Compound	Case	Method	Remark	⁶⁹Ga isotropic HFC constant [MHz]	Principal hyperfine parameter Aii(⁶⁹Ga), smallest by absolute value [MHz]	Intermediate-magnitude principal value of the ⁶⁹Ga hyperfine tensor [MHz]	⁶⁹Ga hyperfine tensor eigenvalue of greatest magnitude [MHz]
amorphous InGaZnO₄ with a low mass density of 5.53 g cm⁻³	Ga atom (neighbours O at 1.84, 1.86, 1.88 and 1.88 Å; nearest metal In at 3.06 Å; 2.42 Å from the defect) at an O vacancy holding two H (charge +1; as two H on metals; the missing O was bonded to 2 In, 1 Ga and 1 Zn; nearest metals Ga at 1.7 Å, Zn at 2.0 Å, In at 2.6 Å, In at 2.9 Å and Ga at 3.1 Å)	r²SCAN	a learned potential made the glass; the structure isn't a minimum in HSE06; this method's Ga and In couplings were 30 to 70% too small in two measured radicals; the isotropic part lacks core polarization; this form is never the stable one in HSE06	-55.5	-53.3	-55.6	-57.7
amorphous gallium zinc oxide with an atomic Ga:Zn ratio of 5:1	Ga atom (neighbours O at 1.82, 1.86, 1.89 and 1.89 Å; nearest metal Ga at 3.08 Å; 3.97 Å from the defect) at an O vacancy (charge +1; the missing O was bonded to 3 Ga and 1 Zn; nearest metals Ga at 1.6 Å, Ga at 1.9 Å, Zn at 2.6 Å, Ga at 2.8 Å and Ga at 3.6 Å)	HSE06 on r²SCAN geometries	not checked against measurements; a learned potential made the glass; this method's Ga and In couplings were 30 to 70% too small in two measured radicals; the isotropic part lacks core polarization; this form is never the stable one in HSE06	67.2	63.9	64.2	73.5
amorphous Ga2O3	Ga atom (neighbours O at 1.89, 1.89, 1.90, 1.93 and 1.95 Å; nearest metal Ga at 2.84 Å; 5.24 Å from the defect) at interstitial H (charge 0; as a hydroxyl; nearest metals Ga at 2.1 Å, Ga at 2.5 Å, Ga at 2.6 Å, Ga at 3.0 Å and Ga at 3.0 Å)	r²SCAN	not checked against measurements; a learned potential made the glass; it may ionize in a larger cell; this method's Ga and In couplings were 30 to 70% too small in two measured radicals; the isotropic part lacks core polarization; this form is never the stable one in HSE06	90.6	89.4	89.5	92.8